First-principles data

reaction Rh(cod)(Cp)* + O* → Rh(Cp)* + cyclo[CH(O)CH2CH2CHCHCH2CH2CH]* on Rh(211) precovered with 7.9 O per nm², 1.78 nm² cell, cod: 1,5-cyclooctadiene; RPBE//rev-vdW-DF2 (remark: the surface itself rearranges; the layer rearranges into a higher form than its reference, and a lower one may exist; an adsorbate's ring lies on the surface, and has nearly left its metal; the barrier may be too high, as the path starts above the reactants' lowest state; the barrier may be too low, as DFT didn't follow the whole path; DFT didn't follow the whole path; the top lies below the separated reactants or products); activation energy Ea (reference: reactants adsorbed separately): -0.05 eV